{"formula": "As2 K1 Mn1 Zn1", "sg": "I-4m2", "xc": "r2SCAN", "cell volume per atom [A^3/atom]": 23.3}
{"formula": "KRh6Ga4Te2", "sg": "P4/mmm", "xc": "r²SCAN+rVV10", "cell volume per atom [A^3/atom]": 18.0}